{"formula": "GaSnI₂Cl", "sg": "Cmcm", "xc": "r2SCAN+rVV10", "electron effective mass [mₑ]": 0.46}
{"formula": "RuRh2Pd", "sg": "R-3m", "xc": "r²SCAN", "EFG tensor eigenvalue Vzz for Pd [×10²¹ V/m²]": 2.30, "EFG asymmetry parameter η at the Pd site": 0.00, "modulus of the palladium nuclear quadrupole coupling e²Qq/h [MHz]": 36.7, "Pd NQR frequency ν_NQR (highest line) [MHz]": 11.0}